{"formula": "melt-quenched amorphous InGaZnO4 (quench rate 270 K/ps)", "case": "O atom (bonded to 2 In and 1 Zn; 3.87 Å from the defect) at an O vacancy (charge 0; the missing O was bonded to 1 In, 1 Ga and 2 Zn; nearest metals Ga at 1.7 Å, In at 1.8 Å, Zn at 2.5 Å, Zn at 2.6 Å and Ga at 3.4 Å)", "xc": "r2SCAN meta-GGA", "remark": "not checked against measurements; a learned potential made the glass; with the core hole its sign may differ", "initial-state O 1s binding energy relative to the average for oxygen in the defect-free film [eV]": -0.58, "ΔE_B(O 1s, initial state) with respect to the same site in the defect-free cell [eV]": -0.09}
{"formula": "Ru", "sg": "P6_3/mmc", "case": "compressed along the [2-1-10] axis, cell otherwise free to relax", "xc": "r2SCAN meta-GGA", "remark": "past the first instability in r2SCAN", "stored elastic energy at 14% strain in compression [meV/atom]": 648.5, "stored elastic energy at 15.3% strain in compression [meV/atom]": 791.7, "stored elastic energy at 16% strain in compression [meV/atom]": 870.0, "stored elastic energy at 16.2% strain in compression [meV/atom]": 898.1, "stored elastic energy at 16.5% strain in compression [meV/atom]": 925.7, "stored elastic energy at 17% strain in compression [meV/atom]": 979.4}
{"formula": "the reaction TiF4(g) + 3 SiCl4(g) + 6 H2(g) → TiSi2(s) + SiF4(g) + 12 HCl(g)", "xc": "optB88-vdW//rev-vdW-DF2", "remark": "this method missed its lab check, putting depositions too far uphill", "ΔE_rxn (electronic) [eV]": 8.71, "Gibbs reaction energy at 200 °C, all gases at 1 bar each [eV]": 6.49, "Gibbs reaction energy at 300 °C, all gases at 1 bar each [eV]": 6.02, "Gibbs reaction energy at 400 °C, all gases at 1 bar each [eV]": 5.55}
{"formula": "NiSi(010) (clean surface, Pnma indexing, b = shortest axis)", "case": "Si atom (in H7NSi3; bonded to 2 H and N, and to Ni of the surface) of reacted trisilylamine (split into H7NSi3 (on Ni and Si), H (on Si) and H (on Ni)), adsorbate coverage of 0.89 per nm²", "xc": "RPBE ΔSCF on r2SCAN+rVV10 geometries", "remark": "not checked against measurements; the thin slab distorts; the surface is metastable, as it has a lower form; other products may be lower", "Si 2p3/2 core-level shift with respect to gaseous SiH3(NSi2H6) (its Si bound to 3 H and N) after addition of the adsorbate-free surface work function [eV]": -2.19}
{"formula": "splitting of the silicon–nitrogen bond of SiF2-NH in the SiF2NH(SiH2NH)2 ring, a molecular model of silicon nitride, on reaction with HF in water", "case": "plus 3 explicit H2O, etchant conc. 1 M, proceeding associatively", "xc": "r2SCAN-D4/SMD//B3LYP-D4", "remark": "this method missed its lab check; the change with temperature is unreliable; ωB97M-V's Si-N barriers are far below those from measured etch rates", "lg(k/s⁻¹) per bond from Eyring theory at 80 °C and c(etchant) = 1 mol/L": 4.6}
{"formula": "Au2ScAl", "sg": "Fm-3m", "case": "(001) top surface, current along [110], single crystal with fully diffuse surfaces", "xc": "r2SCAN + a Boltzmann size-effect model", "remark": "not checked against measurements; its bulk resistivity comes from a calculation that missed its lab check; the phonons aren't converged; the lattice has imaginary phonons at 295 K in one or more functionals", "resistivity at 295 K for a film thickness of 5 nm [μΩ cm]": 50.0, "resistivity at 295 K for a film thickness of 10 nm [μΩ cm]": 46.0, "resistivity at 295 K for a film thickness of 20 nm [μΩ cm]": 44.2}
{"formula": "a-InGaZnO (In:Ga:Zn = 2:1:2)", "case": "Ga atom (bonded to 4 O; 3.69 Å from the defect) at an O vacancy (charge +2; the missing O was bonded to 2 In, 1 Ga and 1 Zn; nearest metals Zn at 2.0 Å, Ga at 2.4 Å, In at 2.4 Å, In at 2.4 Å and Zn at 3.2 Å)", "xc": "r2SCAN meta-GGA", "remark": "not checked against measurements; a learned potential made the glass; includes a lasting rearrangement of the glass; without the cell's charged background, about 0.2 eV higher per unit of positive charge; with the core hole its sign may differ", "initial-state Ga 1s binding energy relative to the average for gallium in the defect-free film [eV]": 0.12, "ΔE_B(Ga 1s, initial state) with respect to the same site in the defect-free cell [eV]": 0.14}
{"formula": "gaseous MoCpH(CO)", "case": "name: carbonyl(cyclopentadienyl)hydridomolybdenum", "xc": "ωB97X-D3(BJ)", "shortest central atom–ligand distance d(Mo–C) [Å]": 1.925, "longest Mo–C distance from the central atom to a ligand [Å]": 2.385, "Mo(center)–H(ligand) distance [Å]": 1.682, "C–Mo–Cp bond angle [degrees]": 122, "C–Mo–H angle [degrees]": 78, "Cp(centroid)–Mo–H [degrees]": 103}
{"formula": "gas-phase dissociative electron attachment e⁻ + BH3(NMe3) → BH2(NMe3) + H⁻", "xc": "PBE0-D3(BJ)//ωB97X-D3(BJ)", "remark": "not checked against measurements", "thermochemical threshold E_th(0 K) [eV]": 3.57}
{"formula": "amorphous In-Zn-O with In:Zn = 1:2", "case": "O atom (neighbours Zn at 1.94 Å (which has 4 O), Zn at 1.97 Å (3 O), Zn at 2.07 Å (4 O), Zn at 2.17 Å (5 O); 2.73 Å from the defect) at an O vacancy (charge +2; the missing O was bonded to 1 In and 3 Zn; nearest metals Zn at 2.0 Å, Zn at 2.2 Å, In at 2.4 Å, Zn at 2.7 Å and Zn at 3.3 Å)", "xc": "r2SCAN ΔSCF", "remark": "not checked against measurements; a learned potential made the glass; includes a lasting rearrangement of the glass; without the cell's charged background, about 0.2 eV higher per unit of positive charge", "E_B(O 1s) − ⟨E_B(O 1s, defect-free film)⟩ [eV]": 0.12}
{"formula": "surface reaction CH3C(ads) + O(ads) → CH2C(ads) + OH(ads) on Ir(111)", "xc": "harmonic transition-state theory on r2SCAN+rVV10//rev-vdW-DF2", "remark": "the same calculation in rev-vdW-DF2 missed its lab check on barriers", "log10 of the forward reaction rate per site in s⁻¹ at unit coverages and 200 °C": -4.0, "log10 of the forward reaction rate per site in s⁻¹ at unit coverages and 300 °C": -1.1, "log10 of the forward reaction rate per site in s⁻¹ at unit coverages and 400 °C": 1.0, "log10(k_rev/s⁻¹) at 300 °C, per site at unit coverages": 2.5}
{"formula": "Pca2₁ HfO2 with 6.25% Sc on cation sites, compensated by vacancies on 1.56% of O sites", "case": "(001) film, ε_xx = ε_yy = +1%, single SQS cell (Hf30Sc2O63)", "xc": "DFT-LDA", "remark": "not checked against measurements", "mean strain-clamped static permittivity, electronic plus ionic": 21.8, "static relative permittivity ε_r along the film normal at constant strain": 21.9, "average high-frequency dielectric constant ε_∞": 5.12, "static dielectric constant for E ∥ a (long axis), clamped cell": 19.5, "static dielectric tensor component ε_22 at constant strain": 24.0, "static relative permittivity ε_r along the polar c-axis at constant strain": 21.9}
{"formula": "otherwise H-covered Si(110)", "case": "band of the Si-H stretch of SiH bonded to three Si (2 modes per cell) at the reacting site before the step Si2H5* → SiH* + SiH4(g) (at two bonded surface atoms (Si-Si2H5 and Si-H)), 1.3 nm² cell", "xc": "GGA-PBEsol", "remark": "not checked against measurements; rough, from few k-points", "infrared intensity per cell, sum of the two in-plane polarizations [km/mol]": 140}
{"formula": "freestanding ZrO2 membrane with (111) faces and 2 cation layers, derived from the monoclinic P21/c polymorph", "case": "with 4 adsorbed H2O per face in a 49 Å² surface unit cell", "xc": "one-shot HSE06 on r2SCAN+rVV10 orbitals and geometries", "remark": "this method missed its lab check; sensitive to the arrangement of H; the k-mesh can miss a band edge", "ionization energy from the bulk VBM averaged over both surfaces [eV]": 7.18}
{"formula": "4H-SiC", "sg": "P6_3mc", "case": "B–Cl defect pair (B_Si–Cl_C), 4H polytype, charge +2, Cs symmetry, atom: the defect's B, with 3 C as neighbours", "xc": "PBEsol at r2SCAN's lattice", "Einstein frequency along the stiffest axis (all other atoms fixed) [cm^-1]": 753}
{"formula": "H_i in a-In-Ga-O (In:Ga = 1:5)", "case": "realization no. 6 of the 180-atom cell", "xc": "r2SCAN meta-GGA", "remark": "a learned potential made the glass; the activation energy is too high, to judge by measurements", "activation energy for long-range migration out of the deepest trap site, charge +1 [eV]": 1.63}